Ni8AgCu3Sn4 in P4/mmm by HISS => density of states within about 0.4 eV of the Fermi level 0.322 states/eV per atom
Ag5Al3 in C2/m, neutral Ag vacancy (site 1 of 3), 24-atom cell by r²SCAN+SOC => density of states within about 0.4 eV of the Fermi level 0.247 states/eV per atom